Calculated properties

## thermal ALD growth of Mo on Mo(110) with Mo((CH3)3CN)2Cl2 in the first half-cycle and Zn(C2H5)2 in the second, doses: 10 Pa for 2 s then 100 Pa for 10 s, with 5 s purges
a mean-field microkinetic model on r2SCAN+rVV10//rev-vdW-DF2 (worse than guessing on published processes) results
remark: this model missed its lab check; the model has no sink for the precursor's carbon, so any that stays limits growth; the cycles deposit an excess of the co-reactant's metal, with solid C favoured
net Mo growth per cycle (100 °C): 0.00 atoms/nm²